First-principles data

MgAl2O4 spinel (Fd-3m), Sn on Mg's site / DD-RSH-CAM / zero-phonon transition energy for hole capture by the q = +1 defect 5.67 eV / reorganisation energy λ for hole capture by a centre of charge +1 1.45 eV / average phonon energy for hole capture in charge state +1 89 meV / Huang–Rhys factor (lower bound) for hole capture in the +1 charge state 16.4 / classical barrier ΔE_b for non-radiative hole capture in the +1 charge state 3.05 eV / free-to-bound emission peak (radiative hole capture, initial q = +1) 4.21 eV
electron-impact ion-pair formation from the gas-phase YCl3–pyridine adduct, giving YCl3⁻ and the pyridine radical cation with the electron scattered, py: pyridine / ωB97M-V//ωB97X-D3(BJ) (remark: not checked against measurements) / thermochemical threshold E_th(0 K) 9.30 eV
ZrO2 in the amorphous state, one triplet O2 molecule, at one cell's bottleneck, in a ring of 4 Zr and 4 O atoms, centred 1.43 Å from the nearest atom of the undisturbed glass, closest contact O to O 2.07 Å, at the transition state / r2SCAN+rVV10 (remark: a learned potential made the glass; the search can miss sites where the gas takes an electron or reacts; for the intact gas, which may also react with the glass; the gas is partly an ion, which semilocal DFT favours; some of the gas's spin passes to the glass; a lower path may be missing) / ω_harm of the guest (highest mode, fixed host) 1100 cm-1 / 2nd highest harmonic normal-mode frequency of the gas species with the glass network fixed 450 cm-1 / 3rd highest harmonic vibrational wavenumber of the guest in the rigid glass 360 cm-1 / 4th highest harmonic normal-mode frequency of the gas species with the glass network fixed 350 cm-1 / 5th highest harmonic normal-mode frequency of the gas species with the glass network fixed 320 cm-1
silicon (Si), Ni(i)–In(Si) pair, most stable configuration of each charge state / HSE06 / lowest diagonal component of the elastic dipole tensor in its principal axes, for charge state +1 and a Fermi level at the valence band edge (positive if it swells the crystal) 0.3 eV / second-largest principal value of the elastic dipole tensor P_ij at q = +1 with the Fermi level at the valence band edge (positive sign for expansion) 14.0 eV / largest elastic dipole eigenvalue at charge +1, Fermi energy at the valence-band maximum (positive if the lattice expands) 17.5 eV
HZO (HfZrO4) (Pc, no. 7), Mn(Hf) center, polar orthorhombic phase, Hf and Zr in alternate (001) planes, charge -2, spin 5/2, about C1 symmetry, nucleus: O with 2 Zr at 2.11 to 2.19 Å, 1 Mn at 2.17 Å and 1 Hf at 2.18 Å, 2.17 Å from the atom with the most spin / HSE06 / PAW-sphere p spin population of the atom 0.014 electrons
a-Al2O3/a-In3GaZn2O8 stack, added S atom (bonded to 2 O at 1.64 to 1.66 Å with an angle of 98°; 1.3 Å into the amorphous In3GaZn2O8 from the interface) at an O vacancy with added S (charge +4; 1.3 Å into the amorphous In3GaZn2O8 from the interface) in a stack / HSE06 ΔSCF (remark: atoms' shifts narrowly missed their lab check; one small model of the interface; includes a wider rearrangement of the stack; atoms move off their sites; the passivant doesn't stay bonded at the defect) / S 2p3/2 core-electron binding energy (CEBE) relative to E_v of amorphous In3GaZn2O8, after one-point calibration to experiment 163.68 eV
clean GaAs(110) under −3.0% biaxial strain, neutral Si atom on Ga's site, in-plane supercell area 1.27 nm² / rev-vdW-DF2//r2SCAN+rVV10 (remark: r2SCAN+rVV10 missed its lab check) / total-energy difference E_surface layer − E_6th layer -0.36 eV / total-energy difference E_2nd layer − E_6th layer -0.14 eV / ΔE_seg from layer 6 to layer 3, negative when the atom prefers layer 3 -0.17 eV / fourth-layer segregation energy, referenced to the sixth layer, negative if favourable 0.05 eV
Ga-Zn-O in the amorphous phase (Ga:Zn at. ratio 1:1), O atom (bonded to 2 Ga and 1 Zn; 3.39 Å from the defect) at an O vacancy (charge +2; the missing O was bonded to 2 Ga and 1 Zn; nearest metals Ga at 1.6 Å, Ga at 2.0 Å, Zn at 2.0 Å, Zn at 3.0 Å and Zn at 3.4 Å) / r2SCAN (remark: not checked against measurements; a learned potential made the glass; includes a lasting rearrangement of the glass; without the cell's charged background, about 0.2 eV higher per unit of positive charge; with the core hole its sign may differ) / initial-state ΔBE(O 1s) vs. the O mean in the defect-free film -0.02 eV / initial-state O 1s core-level binding energy shift relative to the same atom in the defect-free structure 0.07 eV